Calculated properties

1. SnGe2SiS8 [P-4], on the lattice of SnGe2SiSe8: MACE-MPA-0 (machine-learned potential) lowest optical phonon at the zone centre (negative if imaginary) 36.30 cm⁻¹
2. ZrVO4 [Pc]: HSE06 lowest optical phonon at the zone centre (negative if imaginary) 138.7 cm⁻¹